melt-quenched amorphous 50.4La2O3–34.6MgO–15HfO2 (mol%) was studied in r2SCAN+rVV10 (remark: a learned potential made the glass), where its mean Z*_Hf equals 4.76 e, its mean Z*_La equals 4.05 e, its mean Z*_Mg equals 1.99 e and its mean Z*_O equals -2.55 e.